First-principles data

formula	symmetry	system	method	remark	result
Sr4As2O	I4/mmm	(100) surface, 12.2 Å film	MACE-MPA-0 (machine-learned potential)	-	surface energy 0.60 J/m²
TaWSe2Te2	P3m1, #156	at a (0001) biaxial strain of +2%	rev-vdW-DF2	-	density of states within about 0.4 eV of the Fermi level 0.416 states/eV per atom
Y-Sc-Pt-Bi compound YScPt2Bi2	P-4m2, #115	-	DFT-LDA	-	volume 22.9 Å³ per atom
Bi2Sb2SeTe5	-	neutral point defect Te_Sb (next to 6 Te) in a sheet, 20-atom supercell	DFT (PBEsol)	doubtful	work function 4.74 eV